- GeO2(001) surface (I41/amd), t_film = 9.1 Å: DFT (PBEsol) average nearest-neighbor distance 1.887 Å, slab thickness between the outermost nuclei 7.814 Å, min. internuclear distance 1.868 Å
- fcc Au(311) surface, t_film = 12.5 Å: DFT (LDA) computed band gap 0.00 eV; vs measured: bulk Au (Fm-3m): band gap = 0 eV (a metal, no gap)
- Ga2AlSb3 (P3m1): DFT (PBE) a 4.382 Å, lattice parameter c 21.68 Å
- zinc-blende NbN (F-43m), (110) surface, 10.1 Å film: DFT (r2SCAN) work function φ 4.20 eV; vs measured: NbN (phase not stated): work function = 3.92 eV
- Be2ZnCd3Te6 (P1): DFT (PBEsol) ρ 5.743 g/cm^3, average nearest-neighbor distance 2.542 Å, a 7.481 Å, b 7.483 Å, lattice parameter c 7.520 Å, average distance from Zn to its 4 nearest neighbors 2.639 Å
- Ni2MnIn (Fm-3m), neutral antisite Mn on the Ni sublattice, 32-atom supercell, referenced to the pure elements: DFT (PBE) formation energy E_f 1.10 eV
- rhombohedral WS2, isolated sheet, 1-layer slab: DFT (LDA) cleaving energy 0.19 J/m2
- Zr2TiGeO8 (Cm), O-site N (site 6 of 8), 12.5% N-doped: DFT (PBE) cell spin magnetic moment 1 μB, maximum local spin moment 0.761 μB
- YSc2N3(010) surface (Immm), t_film = 6.9 Å: DFT (LDA) (remark: doubtful: it includes the strain energy of another functional's geometry) surface energy 1.46 J/m2
- NaLiTa2O6 (R3): DFT (PBE) electron band mass 0.91 m0
- GaAlAsSb(11-20) surface (R3m), t_film = 4.1 Å: DFT (PBE) ionization potential 5.16 eV
- LaY2(11-20) surface (P-6m2), t_film = 3.6 Å: DFT (PBEsol) work function φ 2.87 eV
- Lu2AlGaB8 (Amm2): DFT (r2SCAN) mean atomic volume 9.9 Å^3/atom
- ScAlN2(110) surface (P4/mmm), t_film = 19.3 Å: hybrid DFT (HSE06) computed min. direct gap 2.140 eV
- CuAu-ordered InGaSb2: DFT (LDA) mean atomic volume 30.9 Å^3/atom
- K4ICl3 (Pm-3m): PBE+D3(BJ) energy of mixing ΔE_mix (reference states: KI and KCl, both in space group Fm-3m) 46.00 meV/atom